Task: estimate the r2SCAN+rVV10 result for SiMe2(NMe2)2 adsorbed on α-cristobalite SiO2(101) with 4.9 single silanols per nm² (intact molecule, surface coverage 0.61 nm^-2) (remark: this method missed its lab check).
Answer: adsorption energy, defined as E(adsorbate/surface) − E(surface) − E(free adsorbate) -1.03 eV